Ge4Se3S (P-1), Al on Ge's site, an ordered alloy, on the 2i site with 1 S + 2 Se neighbours at a mean 2.53 Å | r²SCAN+rVV10 | shortest Al–S separation, defect charge +1 2.27 Å | Al off-site displacement, q = +1 0.71 Å | shortest Al–S separation, defect charge -1 2.39 Å | Al off-site displacement, q = -1 0.16 Å
wurtzite CdS (P63mc), Al on Cd's site | r²SCAN+rVV10 | shortest Al–S separation, defect charge +1 2.28 Å | Al off-site displacement, q = +1 0.02 Å
rhombohedral MoS2, aluminum substituting for molybdenum | DD-RSH-CAM | shortest Al–S separation, defect charge 0 2.39 Å | Al off-site displacement, q = 0 0.01 Å | shortest Al–S separation, defect charge -1 2.38 Å | Al off-site displacement, q = -1 0.01 Å | shortest Al–S separation, defect charge -3 2.37 Å | Al off-site displacement, q = -3 0.00 Å